First-principles data

GGA-PBEsol predicts that monoclinic Ba4SI3 (space group P2/c, monoclinic) (wavelength: 1550, thickness: 10) has a least plasma energy over polarisations of 2.29 eV, a ratio of the second-greatest to the greatest of the three principal plasma energies of 0.89, a width of the clear window above the lowest plasmon of 1.57 eV, a reflectance at 1550 nm of 85 %, a plasmonic quality −ε1/ε2 at 1550 nm of 1.65 and a lightness L* of 50.
r²SCAN predicts that monoclinic AlFe4Ge (space group C2/m, monoclinic) (wavelength: 633, thickness: 10) has a least plasma energy over polarisations of 4.97 eV, a ratio of the second-greatest to the greatest of the three principal plasma energies of 0.90, a reflectance at 633 nm of 48 %, a plasmonic quality −ε1/ε2 at 633 nm of 0.00, a lightness L* of 77 and a redness a* of -4.
GGA-PBEsol gives orthorhombic Ta3HfC4 (space group Cmmm, orthorhombic) (wavelength: 633, thickness: 10) a least plasma energy over polarisations of 6.45 eV, a ratio of the second-greatest to the greatest of the three principal plasma energies of 0.99, a reflectance at 633 nm of 55 %, a plasmonic quality −ε1/ε2 at 633 nm of 0.61, a lightness L* of 69 and a redness a* of 11.
r²SCAN gives monoclinic Sc5AsSe5 (space group C2/m, monoclinic) a least plasma energy over polarisations of 2.96 eV, a ratio of the second-greatest to the greatest of the three principal plasma energies of 0.96, a share of sunlight that a flat surface absorbs of 65 %, a transmittance of daylight through a film 10 nm thick of 67 %, a plasmonic quality −ε1/ε2 at 633 nm of 0.00 and a reflectance at 633 nm of 20 %.
GGA-PBEsol predicts that orthorhombic Cu3PtSr4 (space group Pmm2, orthorhombic) (wavelength: 633, thickness: 10) has a least plasma energy over polarisations of 2.45 eV, a ratio of the second-greatest to the greatest of the three principal plasma energies of 0.78, a reflectance at 633 nm of 57 %, a plasmonic quality −ε1/ε2 at 633 nm of 0.49, a lightness L* of 78 and a redness a* of 1.
r²SCAN gives cubic AlBi12O20 (space group I23, cubic) a least plasma energy over polarisations of 1.03 eV, a ratio of the second-greatest to the greatest of the three principal plasma energies of 1, a share of sunlight that a flat surface absorbs of 83 %, a transmittance of daylight through a film 10 nm thick of 91 %, a plasmonic quality −ε1/ε2 at 633 nm of 0.00 and a reflectance at 633 nm of 16 %.
r²SCAN predicts that tetragonal Ga8CoLu2 (space group P4/mmm, tetragonal) (wavelength: 633, thickness: 10) has a least plasma energy over polarisations of 3.49 eV, a ratio of the second-greatest to the greatest of the three principal plasma energies of 1, a reflectance at 633 nm of 63 %, a plasmonic quality −ε1/ε2 at 633 nm of 0.06, a lightness L* of 84 and a redness a* of 0.00.
r²SCAN gives tetragonal Ti3O4 (space group I4/mmm, tetragonal) (wavelength: 633, thickness: 10) a least plasma energy over polarisations of 2.28 eV, a ratio of the second-greatest to the greatest of the three principal plasma energies of 1, a width of the clear window above the lowest plasmon of 1.44 eV, a reflectance at 633 nm of 88 %, a plasmonic quality −ε1/ε2 at 633 nm of 2.61 and a lightness L* of 94.
GGA-PBEsol predicts that orthorhombic NbPSe (space group Immm, orthorhombic) (wavelength: 555, thickness: 200) has a least plasma energy over polarisations of 2.83 eV, a ratio of the second-greatest to the greatest of the three principal plasma energies of 0.97, a reflectance at 555 nm of 50 %, a plasmonic quality −ε1/ε2 at 555 nm of 0.00, a lightness L* of 75.8 and a redness a* of -1.
r²SCAN predicts that cubic perovskite NbBaO3 has a least plasma energy over polarisations of 4.67 eV, a ratio of the second-greatest to the greatest of the three principal plasma energies of 1, a share of sunlight that a flat surface absorbs of 38 %, a transmittance of daylight through a film 10 nm thick of 97 %, a plasmonic quality −ε1/ε2 at 633 nm of 3.26 and a reflectance at 633 nm of 74 %.
r²SCAN predicts that cubic Ta3TiC4 (space group Pm-3m, cubic) (wavelength: 1240, thickness: 10) has a least plasma energy over polarisations of 7.29 eV, a ratio of the second-greatest to the greatest of the three principal plasma energies of 1, a reflectance at 1240 nm of 91 %, a plasmonic quality −ε1/ε2 at 1240 nm of 2.98, a lightness L* of 69 and a redness a* of 9.
r²SCAN gives rhombohedral Co3Fe3Si2 (space group R3m, rhombohedral) a least plasma energy over polarisations of 4.84 eV, a ratio of the second-greatest to the greatest of the three principal plasma energies of 1, a share of sunlight that a flat surface absorbs of 43 %, a transmittance of daylight through a film 10 nm thick of 14 %, a plasmonic quality −ε1/ε2 at 633 nm of 0.00 and a reflectance at 633 nm of 54 %.
r²SCAN+rVV10 predicts that tetragonal Sc4LiO5 (space group I4/m, tetragonal) has a least plasma energy over polarisations of 4.55 eV, a ratio of the second-greatest to the greatest of the three principal plasma energies of 0.71, a share of sunlight that a flat surface absorbs of 24 %, a transmittance of daylight through a film 10 nm thick of 74 %, a plasmonic quality −ε1/ε2 at 633 nm of 2.72 and a reflectance at 633 nm of 81 %.
r²SCAN gives trigonal Ba4Te2I3 (space group P-3m1, trigonal) a least plasma energy over polarisations of 0.03 eV, a ratio of the second-greatest to the greatest of the three principal plasma energies of 1, a share of sunlight that a flat surface absorbs of 75 %, a plasmonic quality −ε1/ε2 at 1550 nm of 0.04, a reflectance at 1550 nm of 58 % and a contrast of the reflectance between polarisations at 1550 nm of 18 points.
r²SCAN gives hexagonal Cd4ErSr (space group P6/mmm, hexagonal) (wavelength: 633, thickness: 10) a least plasma energy over polarisations of 3.58 eV, a ratio of the second-greatest to the greatest of the three principal plasma energies of 1, a reflectance at 633 nm of 56 %, a plasmonic quality −ε1/ε2 at 633 nm of 0.36, a lightness L* of 75 and a redness a* of 3.
r²SCAN gives tetragonal zirconium monosulfide (space group P4/nmm, tetragonal) a least plasma energy over polarisations of 2.69 eV, a ratio of the second-greatest to the greatest of the three principal plasma energies of 1, a share of sunlight that a flat surface absorbs of 39 %, a transmittance of daylight through a film 10 nm thick of 39 %, a plasmonic quality −ε1/ε2 at 633 nm of 0.49 and a reflectance at 633 nm of 61 %.
r²SCAN gives LiNd2S3 (space group Immm) a least plasma energy over polarisations of 3.04 eV, a ratio of the second-greatest to the greatest of the three principal plasma energies of 0.87, a share of sunlight that a flat surface absorbs of 62 %, a transmittance of daylight through a film 10 nm thick of 87 %, a plasmonic quality −ε1/ε2 at 633 nm of 0.00 and a reflectance at 633 nm of 8 %.
r²SCAN gives hexagonal Ba3O (space group P6_3/mcm, hexagonal) a least plasma energy over polarisations of 1.97 eV, a ratio of the second-greatest to the greatest of the three principal plasma energies of 0.78, a share of sunlight that a flat surface absorbs of 64 %, a transmittance of daylight through a film 10 nm thick of 65 %, a plasmonic quality −ε1/ε2 at 633 nm of 0.16 and a reflectance at 633 nm of 38 %.
r²SCAN gives cubic BiSr6O8 (space group Fm-3m, cubic) a least plasma energy over polarisations of 1.23 eV, a ratio of the second-greatest to the greatest of the three principal plasma energies of 1, a share of sunlight that a flat surface absorbs of 89 %, a transmittance of daylight through a film 10 nm thick of 92 %, a plasmonic quality −ε1/ε2 at 633 nm of 0.00 and a reflectance at 633 nm of 11 %.
r²SCAN predicts that TiNbN2 (space group P4/mmm) has a least plasma energy over polarisations of 9.13 eV, a ratio of the second-greatest to the greatest of the three principal plasma energies of 1, a share of sunlight that a flat surface absorbs of 14 %, a transmittance of daylight through a film 10 nm thick of 51 %, a plasmonic quality −ε1/ε2 at 633 nm of 4.89 and a reflectance at 633 nm of 91 %.
r²SCAN gives YHf2N3 (space group P-3m1) a least plasma energy over polarisations of 6.81 eV, a ratio of the second-greatest to the greatest of the three principal plasma energies of 1, a share of sunlight that a flat surface absorbs of 17 %, a transmittance of daylight through a film 10 nm thick of 79 %, a plasmonic quality −ε1/ε2 at 633 nm of 6.93 and a reflectance at 633 nm of 92 %.
GGA-PBEsol gives tetragonal La4SbTe2 (space group I-42d, tetragonal) (wavelength: 633, thickness: 10) a least plasma energy over polarisations of 1.56 eV, a ratio of the second-greatest to the greatest of the three principal plasma energies of 1, a width of the clear window above the lowest plasmon of 0.00 eV, a reflectance at 633 nm of 28 %, a plasmonic quality −ε1/ε2 at 633 nm of 0.06 and a lightness L* of 59.
r²SCAN gives Cr5Se6S2 (space group C2/m) (wavelength: 633, thickness: 10) a least plasma energy over polarisations of 1.60 eV, a ratio of the second-greatest to the greatest of the three principal plasma energies of 0.94, a reflectance at 633 nm of 34 %, a plasmonic quality −ε1/ε2 at 633 nm of 0.00, a lightness L* of 65 and a redness a* of 1.
GGA-PBEsol gives V2AlB6 (space group P6/mmm) (wavelength: 633, thickness: 10) a least plasma energy over polarisations of 3.78 eV, a ratio of the second-greatest to the greatest of the three principal plasma energies of 1, a reflectance at 633 nm of 57 %, a plasmonic quality −ε1/ε2 at 633 nm of 0.15, a lightness L* of 79 and a redness a* of 0.00.
r²SCAN predicts that TiNbO4 (space group Cmmm) has a least plasma energy over polarisations of 2.59 eV, a ratio of the second-greatest to the greatest of the three principal plasma energies of 0.84, a share of sunlight that a flat surface absorbs of 68 %, a transmittance of daylight through a film 10 nm thick of 96 %, a plasmonic quality −ε1/ε2 at 633 nm of 0.00 and a reflectance at 633 nm of 5 %.
r²SCAN gives 2H-tantalum disulfide (wavelength: 500, thickness: 10) a least plasma energy over polarisations of 1.21 eV, a ratio of the second-greatest to the greatest of the three principal plasma energies of 1, a width of the clear window above the lowest plasmon of 0.73 eV, a reflectance at 500 nm of 23 %, a plasmonic quality −ε1/ε2 at 500 nm of 0.00 and a lightness L* of 55.
r²SCAN+rVV10 predicts that tetragonal W3Ta5 (space group P4/mmm, tetragonal) (wavelength: 1800, thickness: 10) has a least plasma energy over polarisations of 5.65 eV, a ratio of the second-greatest to the greatest of the three principal plasma energies of 1, a reflectance at 1800 nm of 90 %, a plasmonic quality −ε1/ε2 at 1800 nm of 1.50, a lightness L* of 77 and a redness a* of -1.
r²SCAN gives hexagonal Ta3KS6 (space group P-62m, hexagonal) a least plasma energy over polarisations of 0.10 eV, a ratio of the second-greatest to the greatest of the three principal plasma energies of 1, a share of sunlight that a flat surface absorbs of 74 %, a transmittance of daylight through a film 200 nm thick of 27 %, a plasmonic quality −ε1/ε2 at 555 nm of 0.00 and a reflectance at 555 nm of 22 %.
r²SCAN predicts that orthorhombic Al2Sr3Ge2 (space group Immm, orthorhombic) has a least plasma energy over polarisations of 0.72 eV, a ratio of the second-greatest to the greatest of the three principal plasma energies of 0.90, a share of sunlight that a flat surface absorbs of 59 %, a transmittance of daylight through a film 10 nm thick of 28 %, a plasmonic quality −ε1/ε2 at 633 nm of 0.00 and a reflectance at 633 nm of 42 %.
r²SCAN predicts that cubic Ti7ZrN8 (space group Fm-3m, cubic) has a least plasma energy over polarisations of 7.22 eV, a ratio of the second-greatest to the greatest of the three principal plasma energies of 1, a share of sunlight that a flat surface absorbs of 23 %, a transmittance of daylight through a film 10 nm thick of 72 %, a plasmonic quality −ε1/ε2 at 633 nm of 4.06 and a reflectance at 633 nm of 87 %.
r²SCAN+rVV10 gives tetragonal Sn4LiSe5 (space group I4/m, tetragonal) a least plasma energy over polarisations of 2.94 eV, a ratio of the second-greatest to the greatest of the three principal plasma energies of 0.71, a share of sunlight that a flat surface absorbs of 51 %, a transmittance of daylight through a film 10 nm thick of 15 %, a plasmonic quality −ε1/ε2 at 633 nm of 0.00 and a reflectance at 633 nm of 53 %.
GGA-PBEsol predicts that Cr2C (space group P-31m) (wavelength: 633, thickness: 10) has a least plasma energy over polarisations of 3.92 eV, a ratio of the second-greatest to the greatest of the three principal plasma energies of 0.96, a reflectance at 633 nm of 60 %, a plasmonic quality −ε1/ε2 at 633 nm of 0.08, a lightness L* of 81 and a redness a* of 0.00.